crystal, symmetry, functional, modulus of rigidity [GPa], E-modulus [GPa]
MgLiBN2, "I-4m2, #119", r2SCAN+rVV10, 24, 67
Pt2Cr2N, "P6_3/mmc, #194", PBEsol, 120, 318
L12 MnNi3, Pm-3m, r2SCAN, 100, 254
AlTi2Hf, "I4/mmm, #139", r2SCAN, 64, 162
Fe4ZrP2, "P4_2/mnm, #136", r2SCAN, 49, 134
Mo3Se2S20, P1, r2SCAN+rVV10, 11, 29
MoNb3TmS8, "P6_3/mmc, #194", r2SCAN, 52, 129
Hf4Bi4Ba3K4RbO24, "P-43m, #215", r2SCAN, 93, 230